First-principles data

1. crystalline Ti3ZrN4 on amorphous ZrO2 with 7 O/nm² between them: r2SCAN with HSE06 band edges (remark: a learned potential made the glass; doubtful) Schottky barrier Φ_p 3.06 eV
2. CoSi on amorphous HfO2: r2SCAN with HSE06 band edges (remark: a learned potential made the glass; doubtful) Schottky barrier Φ_p 3.819 eV
3. largely disordered BeTa/a-HfSiO₄ gate stack, interfacial oxygen 2 nm⁻²: r2SCAN with HSE06 band edges (remark: a learned potential made the glass; doubtful) Schottky barrier Φ_p 4.744 eV
4. Pt₃Ni/a-Al₂O₃ gate stack: r2SCAN with HSE06 band edges (remark: a learned potential made the glass; doubtful) Schottky barrier Φ_p 3.26 eV
5. crystalline Ru3Pt on amorphous HfSiO4 with 7 O/nm² between them: r2SCAN with HSE06 band edges (remark: a learned potential made the glass; doubtful) Schottky barrier Φ_p 2.921 eV
6. crystalline W₃Pd/a-ZrO₂ gate stack, interfacial oxygen 2 nm⁻²: r2SCAN with HSE06 band edges (remark: a learned potential made the glass; doubtful) Schottky barrier Φ_p 3.74 eV
7. largely disordered AlSc/a-ZrO₂ gate stack, interfacial oxygen 7 nm⁻²: r2SCAN with HSE06 band edges (remark: a learned potential made the glass; doubtful) Schottky barrier Φ_p 4.465 eV
8. crystalline MoAlN₂/a-HfO₂ gate stack, interfacial oxygen 4.5 nm⁻²: r2SCAN with HSE06 band edges (remark: a learned potential made the glass; doubtful) Schottky barrier Φ_p 3.259 eV